Hg$_{3}$SeTe$_{2}$ in No. 119 was studied in PBEsol, where its volume equals 32.6 Å³/atom. Within mBEEF, Sr4SbPBr2 in I-4m2 (at 4 GPa) is found to have a volume of 31.2 Å³/atom.